fluorinated monoclinic HfO2(-111), with 18.3 F per nm², recoil ejection of F from the surface, kick 50° from the outward normal at a random open azimuth to the F atom, which has 1 F-Hf bond to the surface and is outermost, 1.31 nm² cell at 0 K, one trajectory after a recoil of 11.14 eV by r2SCAN molecular dynamics => potential energy gained by the system at time 7.96 fs 2.47 eV, potential energy gained by the system at time 18.35 fs 4.80 eV, potential energy gained by the system at time 30.29 fs 5.92 eV, potential energy gained by the system at time 43.11 fs 6.27 eV, potential energy gained by the system at time 57.76 fs 6.49 eV